Simulation summary

formula	symmetry	case	method	surface energy per unit area [J m-2]
potassium lithium indium arsenide K$_{2}$LiInAs$_{2}$	Cmce	(110) slab, 4.9-Å-thick slab	r²SCAN	0.51
hexagonal FeGe(10-11) surface	P6/mmm	10.6-Å-thick slab	SevenNet-0 (machine-learned potential)	1.47